DFT results

* wurtzite GaN with Sc on 33.3% of the cation sites, with the dopants confined to every second basal plane, stress-free, Ga32Sc16N48 cell, uniform polarization reversal through the layered hexagonal structure: HSE06 on r2SCAN+rVV10 geometries calculated band gap (at the transition state) 2.05 eV
* antipolar Pbca-ZrO2 with 18.8% of the host cations replaced by titanium, stress-free, Zr26Ti6O64 SQS supercell, one configuration: LDA (remark: not checked against measurements) calculated band gap (counting any defect levels) 2.70 eV
* polar orthorhombic (Pca21) HfO2 with Sc on 12.5% of the cation sites and compensating vacancies on 3.12% of the O sites, (111) film at +2% biaxial strain, one quasi-random Hf28Sc4O62 cell: PBEsol (remark: not checked against measurements) calculated band gap (counting any defect levels) 3.65 eV
* ZrO2:Lu (Pca2₁, 6.25% cation-site substitution, 1.56% of O sites vacant for charge balance), (111) film, biaxial strain ε = -2%, one quasi-random cation arrangement in a Zr30Lu2O63 cell: r2SCAN+rVV10 (remark: not checked against measurements) calculated band gap (counting any defect levels) 3.69 eV